We ran r2SCAN+rVV10 on the reaction SiH3* → SiH2* + H* (further dissociation; following SiH4 → SiH3* + H*; the grafted Si is bonded to three Rh of the surface) on Rh(111) clean surface (A = 0.99 nm² per surface cell) (remark: a ligand had already left the adsorbed group, unlike in the equation; r2SCAN+rVV10's magnetism here may be an artefact; the starting fragment isn't quite the equation's) and found that its net Bader charge of the reacting Rh atom at the saddle point is -0.30 e, its net Bader charge of the reacting Si atom at the saddle point is 0.99 e and its net Bader charge of the reacting H atom at the saddle point is -0.08 e.